{"compound": "monoclinic HfO₂", "system": "(Ca_Hf–Hᵢ) defect complex, lowest-energy configuration for each charge state", "method": "hybrid DFT (HSE06)", "remark": "the pair may not be bound; it may have changed its form; not checked against measurements", "CTL (-1/-3) referenced to the valence band edge, -2% in-plane biaxial strain on (001) [eV]": 4.649}
{"compound": "reaction Ni(iPr-dad)2* → Ni(iPr-dad)* + iPr-dad* on Al/Ni-terminated NiAl(110) precovered with 0.6 iPr-dad per nm²", "system": "1.64 nm² cell, iPr-dad: 1,4-diisopropyl-1,4-diazabutadiene", "method": "harmonic transition-state theory on RPBE//rev-vdW-DF2", "remark": "the path may rise further; any barrier to entering the layer is left out; only an estimate, as no saddle converged; may be too fast, as any rise to the separated fragments isn't counted", "log10 of the reactive sticking coefficient at 300 °C, neglecting site blocking by the layer": -33.5}